DFT results

When SrRhZn4 (Pmma) is calculated with r2SCAN meta-GGA, the colour parameter L* is 82, the color coordinate a* is 0.00, the yellowness (b*) is 10 and the CIE 1976 a,b chroma is 10.